DFT results

| crystal | symmetry | case | theory | remark | result | measured |
|---|---|---|---|---|---|---|
| tetragonal ZnAg2GeS4 | I-42m | - | HSEsol | - | net spin moment 0.00 Bohr magnetons per atom | - |
| triclinic HfScCsO4 | P-1 | - | r2SCAN | - | net spin moment 0.00 Bohr magnetons per atom | - |
| trigonal LaSrO2F | P3m1 | - | HSE06 | - | calculated band gap 5.52 eV | - |
| orthorhombic AuPtLa | Pnma | - | r2SCAN+rVV10 | - | formation energy -1.01 eV/atom | - |
| monoclinic FeTh2BaAs6 | P2_1/m | - | r2SCAN | - | net spin moment 0.00 Bohr magnetons per atom | - |
| tetragonal RhPdK2F6 | I4/m | - | r2SCAN | - | mass density 4.41 g/cm³; energy above the lowest-energy combination of other phases 78 meV atom⁻¹; cohesive energy Ec 3.79 eV/atom | - |
| BaAu2P4 | Fddd | - | r2SCAN | - | mass density 6.67 g/cm³; cohesive energy Ec 3.79 eV/atom | - |
| rhombohedral PtCo5 | R32 | transition: Curie | PBE linear response, Monte Carlo | - | Curie temperature from linear-response exchange parameters 1471 K | - |
| triclinic tripotassium orthovanadate | P-1 | - | r2SCAN | - | net spin moment 0.00 Bohr magnetons per atom | - |
| cadmium thiogallate (CdGa2S4) | - | - | DD-r2SCANH with spin-orbit coupling | - | difference between the lowest direct and fundamental band gaps (E_dir − Eg) in DD-r2SCANH 0.00 eV | - |
| hexagonal V2BP | P6_3/mmc | - | r2SCAN | - | mass density 5.20 g/cm³; energy above the lowest-energy combination of other phases 168 meV atom⁻¹; cohesive energy Ec 5.48 eV/atom; Fermi-level density of states 0.38 per eV per atom | - |
| Heusler CdAu2Gd | - | - | r2SCAN | - | shear elastic modulus 16 GPa; Young's modulus of elasticity 47 GPa | - |
| tetragonal WK2NCl5 | I4mm | - | r2SCAN+U+rVV10 | - | mass density 3.36 g/cm³; energy above the lowest-energy combination of other phases 155 meV atom⁻¹ | - |
| BiFeO3 | P2/c | - | r2SCAN | - | formation energy -1.45 eV/atom | - |
| rhombohedral AlMg4SbTe4 | R3m | - | r2SCAN | - | formation energy -0.87 eV/atom | - |
| rhombohedral calcium carbodiimide | R-3m | - | r2SCAN | - | mass density 2.30 g/cm³; cohesive energy Ec 5.84 eV/atom | density = 2.29 g/cm³ (hexagonal, 298 K) |
| monoclinic dimanganese trioxide | Cc | transition: Curie | r2SCAN+U fit to orders, mean field | - | mean-field Curie temperature from energy mapping 246 K | - |
| triclinic UO(OH)Cl·H2O | P1 | - | r2SCAN+rVV10 | the magnetic order is undecided | maximum local magnetic moment 1.59 Bohr magnetons; saturation magnetization 0.24 T; energy by which FM order is favored over the best competing order 0.2 meV per magnetic atom | - |
| monoclinic Sc2Ca2S5 | C2/m | - | PBE | - | net spin moment 0.00 Bohr magnetons per atom | - |
| Mn3O(CN2)2 | R-3m | - | r2SCAN | - | mass density 3.91 g/cm³; energy above the lowest-energy combination of other phases 25 meV atom⁻¹; cohesive energy Ec 5.31 eV/atom | - |
| orthorhombic Y3LuS4I4 | Cmm2 | - | HSE06 | - | calculated smallest direct band-gap energy Eg,dir 3.50 eV | - |
| tetragonal Ag2BaSiS4 | I-42m | - | HSE06 | - | volume 23.3 A^3/atom | - |
| hexagonal CrKF4 | P-62m | - | r2SCAN | - | net spin moment 0.00 Bohr magnetons per atom | - |
| trigonal Ir2Ba2Li2O9 | P-3m1 | - | r2SCAN | - | formation energy -1.73 eV/atom | - |